TaBiO5 [C2/c] by PET-OMat-S (machine-learned potential) -> bulk modulus 36 GPa
tetragonal AgGaAl5 [P4/mmm] by DFT-PBEsol -> bulk modulus 78 GPa
monoclinic SrS3 [Pc] by PET-MAD-S 1.6 (machine-learned potential) -> bulk modulus 35 GPa
EuMg2Ag [Cmcm] by PET-OMat-S (machine-learned potential) -> bulk modulus 35 GPa
tetragonal TaRh [P4/mmm] by MACE-MPA-0 (machine-learned potential) -> bulk modulus 231 GPa
orthorhombic In6NP5 [Pmm2] by GFN1-xTB (tight binding) -> bulk modulus 67 GPa
orthorhombic TaCo5 [Cmmm] by MACE-MPA-0 (machine-learned potential) -> bulk modulus 207 GPa
monoclinic Pd2InF8 [C2/m] by DFT-HSE06 -> bulk modulus 40 GPa
Zr2SiGeO8 [I-4m2] by PET-OMAD-S (machine-learned potential) -> bulk modulus 205 GPa
triclinic OsSi4Sb4 [P1] by DFT-PBEsol -> bulk modulus 90 GPa
cubic KBaAs [F-43m] by DFT-HSE06 -> bulk modulus 24 GPa
orthorhombic V2Co3Ni [Cmmm] by PET-OMat-S (machine-learned potential) -> bulk modulus 218 GPa
RhCu2Ga [P4/mmm] by DFT-HSE06 -> bulk modulus 167 GPa
cubic TiNbMoCu [F-43m] by DFT-HSE06 -> bulk modulus 184 GPa
tetragonal CaScSb [P4/nmm] by PET-OMat-S (machine-learned potential) -> bulk modulus 45 GPa
monoclinic Nb2Re3 [C2/m] by DFT-PBEsol -> bulk modulus 300 GPa
cubic Sc4Pt4Bi3Sb [P-43m] by DFT-PBEsol -> bulk modulus 114 GPa
CaMg5P4 [P-3m1] by vdW-DF3-opt2 -> bulk modulus 61 GPa
Hf2SSeTe2 [P3m1] by rVV10 -> bulk modulus 32 GPa
In2Al3PAs4 [I-4m2] by DFT (LDA) -> bulk modulus 71 GPa
monoclinic CsAuClF2 [C2/m] by DFT-PBEsol -> bulk modulus 10 GPa
tetragonal NiAg2 [I4/mmm] by BEEF-vdW -> bulk modulus 98 GPa
Ba5SrSSe3Te2 [Cm] by DFT-PBEsol -> bulk modulus 38 GPa
Mo3Rh5 [Amm2] by DFT-PBEsol -> bulk modulus 300 GPa
tetragonal Pd5PtCu2 [I4/mmm] by PET-OMat-S (machine-learned potential) -> bulk modulus 175 GPa
A15 Mo3Pt by DFT-r2SCAN -> bulk modulus 285 GPa
Nb4Mo3Pt [Pmmm] by DFT-PBEsol -> bulk modulus 236 GPa
monoclinic CaSnP2O8 [C2/m] by DFT-PBEsol -> bulk modulus 73 GPa
hexagonal Au3Cu2In [P-6m2] by DFT-r2SCAN -> bulk modulus 124 GPa
cubic Lu4Pd3PtBi4 [P-43m] by DFT-PBEsol -> bulk modulus 95 GPa
rhombohedral GaAl3AsSb3 [R3m] by PET-OMat-S+D3(BJ) (machine-learned potential) -> bulk modulus 57 GPa
TaNi4Ga [F-43m] by PET-OMat-S (machine-learned potential) -> bulk modulus 197 GPa